First-principles data

tetragonal La₂RhZn₇ in P4̄m2, No. 115 by DFT (r2SCAN) → field gradient Vzz (La) -2.90 ×10²¹ V/m², field gradient's asymmetry (La) 0.62, quadrupole coupling size (La) 14.4 MHz, highest NQR line (La) 2.96 MHz, field gradient Vzz (Rh) 3.67 ×10²¹ V/m², field gradient's asymmetry (Rh) 0.00
orthorhombic TlBa₂AcO₅ in Cmc2₁, No. 36 by DFT (r2SCAN) → field gradient Vzz (Tl) -20.1 ×10²¹ V/m², field gradient's asymmetry (Tl) 0.49, field gradient Vzz (Ac) 27.6 ×10²¹ V/m², field gradient's asymmetry (Ac) 0.77
trigonal Rb₃MgHg₂F₉ in P3̄m1, No. 164 by DFT (r2SCAN) → field gradient Vzz (Mg) 0.104 ×10²¹ V/m², field gradient's asymmetry (Mg) 0.00, quadrupole coupling size (Mg) 0.503 MHz, highest NQR line (Mg) 0.151 MHz
tetragonal Mg₅Pd₄Al in P4/mmm, No. 123 by DFT (r2SCAN) → field gradient Vzz (Al) -0.04 ×10²¹ V/m², field gradient's asymmetry (Al) 0.00, quadrupole coupling size (Al) 0.150 MHz, highest NQR line (Al) 0.045 MHz
La11Ni4Zn9 in Cmmm by DFT (r2SCAN) → field gradient Vzz (Ni) 6.53 ×10²¹ V/m², field gradient's asymmetry (Ni) 0.77, quadrupole coupling size (Ni) 25.6 MHz, highest NQR line (Ni) 14.0 MHz
rhombohedral Ba₄ScWReO₁₂ in R3m, No. 160 by DFT (r2SCAN) → field gradient Vzz (Re) 6.42 ×10²¹ V/m², field gradient's asymmetry (Re) 0.00, quadrupole coupling size (Re) 301 MHz, highest NQR line (Re) 90.4 MHz
tetragonal AmCdBi₂ in I4/mmm, No. 139 by r²SCAN+rVV10 → field gradient Vzz (Cd) -2.29 ×10²¹ V/m², field gradient's asymmetry (Cd) 0.00
K2CeAcO4 in P2/m by r²SCAN+U → field gradient Vzz (Ac) 47.0 ×10²¹ V/m², field gradient's asymmetry (Ac) 0.31